Computed values

| Compound | Space group | Functional | Remark | Result |
|---|---|---|---|---|
| F-43m ZnS(110) on Pmc21 InGaN2(100) [wurtzite (11-20)] | - | r²SCAN+rVV10 | - | W_sep 0.924 J m-2; minimum distance across the interface d_min 1.96 Å; dipole potential step across the interface 0.948 eV |
| LuIr3Ga2 | P6/mmm | PBEsol | - | average volume per atom 17 Å³/atom |
| film of cubic LiBr(100) on chalcopyrite CaGeN2(001) | - | r²SCAN+rVV10 | - | W_sep 0.788 J m-2; minimum distance across the interface d_min 1.94 Å; dipole potential step across the interface 0.574 eV |
| I41/amd SrCu2O2(100) on F-43m AlAs(110) | - | r²SCAN+rVV10 with HSE06 band edges | - | valence band offset ΔE_v (positive if lower in the substrate) -0.863 eV; conduction band offset ΔE_c (positive if lower in the substrate) 0.251 eV |
| PbTiO3–YScO3 heterointerface, (001) orientation, at the in-plane lattice constant of SrTiO3 | - | a dielectric-dependent hybrid + spin-orbit coupling | this method failed a lab check: barrier for electrons | conduction band offset ΔE_c (positive if lower in the first layer) 3.26 eV |
| film of cubic SrSe(100) on half-Heusler ZrCoBi(110), fit 2 | - | r²SCAN+rVV10 | - | W_sep 0.785 J m-2; minimum distance across the interface d_min 2.58 Å; dipole potential step across the interface -1.34 eV |
| R-3m RbHoSe2(10-11) on Fd-3m Si(100) | - | r²SCAN+rVV10 with HSE06 band edges | 4f levels left out | valence band offset ΔE_v (positive if lower in the substrate) -1.12 eV; conduction band offset ΔE_c (positive if lower in the substrate) 0.332 eV |
| Pm-3m Ca3PN(110) on R-3m CaCN2(01-12) | - | r²SCAN+rVV10 with HSE06 band edges | - | valence band offset ΔE_v (positive if lower in the substrate) 3.28 eV; conduction band offset ΔE_c (positive if lower in the substrate) 0.0475 eV |